Calculated properties

* 3R-NbS2 (R3m, No. 160), at 4 GPa: vdW-DF-cx volume per atom 17.7 Å^3/atom